Calculated properties

Cu2ZnSiS3Te (space group P1) | PBEsol | formation energy from the elements: -0.44 eV atom⁻¹
NiCo₂HfO₆ (space group R3, No. 146), +1.6% (0001) biaxial strain | HSE06 | total magnetic moment per atom: 0.20 μ_B/atom
Ca₃Cu₂O₅ (space group Immm, No. 71), +1% (010) biaxial strain | PBEsol | density of states within about 0.2 eV of the Fermi energy: 0.238 states/eV per atom | strain-induced change in total energy: 1.423 meV atom⁻¹ | average in-plane stress (σxx + σyy)/2 (tensile > 0): 2.202 GPa
CoPt₂Ni₅ (space group I4/mmm, No. 139) | PBEsol | total magnetic moment per atom: 0.69 μ_B/atom
WMoSSe₂Te (space group P3m1, No. 156), -1% (0001) biaxial strain | HSE06+D3(BJ) | calculated band-gap energy: 0.00 eV
KUCuS₃ (space group Cmcm, No. 63) | BEEF-vdW | total magnetic moment per atom: 0.33 μ_B/atom
Zr₂Co₄MgZn (space group Amm2, No. 38) | HISS | atomic volume: 13.8 Å³/atom
MnCu14Sn (space group P4/mmm) | PBEsol | total magnetic moment per atom: 0.26 μ_B/atom
Zr3TaC2 (space group C2/m) | LDA | density of states within about 0.4 eV of the Fermi energy: 0.589 states/eV per atom
MoSn2S2Se4 (space group P3m1), at 3 GPa | r2SCAN | calculated band-gap energy: 0.00 eV
ZrPoTe (space group P6₃mc, No. 186) | r²SCAN+D3(BJ) | ρ: 7.309 g/cm3 | mean nearest-neighbour distance: 2.929 Å | unit-cell parameter a: 4.010 Å | c-axis lattice parameter: 13.96 Å | average distance from the Po site to its 3 nearest neighbors: 3.004 Å
AlInCl₆ (space group C2/c, No. 15) | HSE06+D3(BJ) | calculated lowest direct band-gap energy E_dir: 5.223 eV